First-principles data

hexagonal Gd2O3 (P-3m1), (0001) surface, 17.5 Å film | GGA-PBEsol | surface energy 0.9 J/m2